Computed values

Task: estimate the r2SCAN+D3(BJ)-ATM result for Nb substituting for Al in RuAl2 (space group I4/mmm) (1 in 18).
Answer: ΔE_sub 1.9 eV

Task: estimate the PET-OMat-S (machine-learned potential) result for a Li-for-Cu substitution in Sr2Cu2Zn (space group #12) (1 in 14).
Answer: ΔE_sub 0.1 eV